Task: estimate the r2SCAN+rVV10 result for CaIn₂P₂ (space group P6₃/mmc) (remark: without LO-TO splitting).
Answer: highest zone-center phonon 308 cm⁻¹

Q: What does r²SCAN give for Ba2As2O7 (space group C2)?
A: The electronic permittivity is 2.85, the lowest optical vibration at Γ is -42 cm⁻¹ and the highest vibration at Γ, with the longitudinal shift is 922 cm⁻¹.

Q: What does r²SCAN give for As₂Cu₂KSm (space group P3̄m1)?
A: The formation energy is -0.82 eV per atom.

Task: estimate the r²SCAN result for HfNbN2 (space group P63/mmc).
Answer: magnetic moment 0.00 μB per atom

Task: estimate the r²SCAN result for Br₄PoZn₃ (space group P1).
Answer: electronic permittivity by r2SCAN 4.35

Task: estimate the HSE06 result for strontium selenogallate (space group I422).
Answer: theoretical band gap 2.76 eV

Task: estimate the r2SCAN+rVV10 result for α-titanium nitride bromide.
Answer: theoretical band gap 0.90 eV

Q: What does r2SCAN+rVV10 give for Br₄I₂K₂Pd (space group C2/m)?
A: The volume is 32.6 Å³ per atom.

Q: What does r2SCAN, harmonic give for sodium hydroxide (space group Pbcm)?
A: The lowest optical phonon at Γ (negative if imaginary) by r2SCAN is 116 cm⁻¹, the highest phonon at Γ without the LO shift by r2SCAN is 3730 cm⁻¹, the lowest phonon among the waves that double the cell (negative if imaginary) by r2SCAN is 89 cm⁻¹, the most imaginary phonon (negative, or 0 if there is none) by r2SCAN is 0 cm⁻¹, the top of the phonon spectrum by r2SCAN is 3744 cm⁻¹ and the mean phonon frequency by r2SCAN is 715 cm⁻¹.

Q: What does r2SCAN, of the electrons alone, at long wavelengths give for lithium hexafluorozirconate (space group C2/c)?
A: The refractive index is 1.554 and the birefringence is 0.049.

Q: What does r²SCAN give for O₈RbS₂Sc (space group P3̄)?
A: The magnetic moment is 0.00 μB per atom.

Q: What does r²SCAN give for GeNbTc₂ (space group P6₃/mmc)?
A: The formation energy is -0.06 eV per atom.

Q: What does HSE06 give for Bi₂Cs₂PbTe₅ (space group R3̄m)?
A: The theoretical band gap is 1.05 eV.

Q: What does PBE give for CeMo₂P₂ (space group I4/mmm)?
A: The volume is 17.9 Å³ per atom.

Q: What does r2SCAN+rVV10 give for BrIn₃Se₃ (space group P3m1)?
A: The electron effective mass is 0.17 electron masses.

Q: What does HSE06, intrinsic part, bands filled at 300 K give for HfCu2P2 (space group P-3m1)?
A: The spin Hall conductivity in HSE06 is -81 ħ/e S/cm and the spin Hall conductivity in HSE06 with the spin along its own flow is 41 ħ/e S/cm.